theta-aluminium oxide (C2/m, No. 12), interstitial H atom complexed with an O vacancy, O site with CN = 3, q = +1, Cs defect geometry by HSE06 at r2SCAN's lattice (remark: the H fills the vacancy) -> defect bond length d_H-Al (shortest) 1.709 angstrom
zincblende aluminium arsenide, interstitial H atom complexed with substitutional Te on the As site, charge state 0, C_3v symmetry by DFT-r2SCAN -> H-Al bond distance at the defect in the 64-site cell with one k-point 1.670 angstrom, total spin magnetic moment 0 μB